Simulation summary

HSE06 hybrid DFT run on manganese aluminum silicide (Mn₂AlSi₂) (#164) (remark: not the ground state) finished: calculated VBM–CBM gap = 0.00 eV
r2SCAN meta-GGA run on IrSnTe4 (C2/m), +1.5% uniaxial strain along [001] finished: N(E) within ~0.2 eV of E_F = 0.438 states/eV per atom, E_strained − E_unstrained = 1.771 meV atom⁻¹, uniaxial normal stress (compression negative) = 1.340 GPa